First-principles data

InPt$_{2}$Sc(1 1 0) surface (P4/mmm), 17.0 Å thin film by GGA-PBEsol -> workfunction 4.3 eV
Ca6Zn5Sn (Immm), (001) surface, 7.7 Å film by OFR2 -> workfunction 3.1 eV
Nb$_{6}$PdV(1 0 0) surface (I4/mmm), 6.9 Å thin film by GGA-PBEsol -> workfunction 4.5 eV
AuBi$_{2}$Ca(1 0 0) surface (I4/mmm), 11.7 Å thin film by HSE -> workfunction 4.0 eV
AlCrMn$_{2}$(1 1 0) surface (P4/mmm), 4.0 Å thin film by GGA-PBEsol (remark: doubtful) -> workfunction 4.8 eV
SnSeTe (C2/m), (110) surface, 7.6 Å film by GGA-PBEsol -> workfunction 4.8 eV
Ti6In2O (P-3m1), (10-10) surface, 20.3 Å film by r²SCAN -> workfunction 4.2 eV
Pd$_{6}$SnTe$_{2}$(10$\bar{1}$0) surface (P$\bar{6}$2m), 12.9 Å thin film by GGA-PBEsol -> workfunction 4.6 eV
ScTi$_{3}$(0 0 1) surface (Pmmn), 15.7 Å thin film by GAM -> workfunction 3.3 eV
Hf$_{2}$N$_{4}$Zr$_{3}$(10$\bar{1}$0) surface (P$\bar{3}$m1), 5.6 Å thin film by GGA-PBEsol -> workfunction 3.8 eV
AgAu$_{2}$CuIn(11$\bar{2}$0) surface (R3m), 8.9 Å thin film by GGA-PBEsol -> workfunction 4.4 eV
Al$_{2}$La$_{2}$Se, thin film exposing the (11$\bar{2}$0) face, thickness t ≈ 9 Å (ordered-cell indices), Lu substitution at the outermost La sites by HSE -> workfunction 4.0 eV